{"formula": "OsRuAl₄", "sg": "C2/m", "case": "neutral aluminum vacancy (V_Al) (next to 9 Al, 3 Os and 2 Ru), 36-atom cell, from the pure elements", "xc": "GGA-PBEsol", "defect formation energy [eV]": 3.1}